DFT results

Calculations on tetragonal ZrPd$_5$Ga (P4/mmm, No. 123) (uniaxial [001] strain of -1%) with DFT (PBEsol) yield a volume of 15.7 Å³/atom.
With r2SCAN meta-GGA, we obtain for Ag2SiS2Se (Imm2) a volume of 22.5 Å³/atom.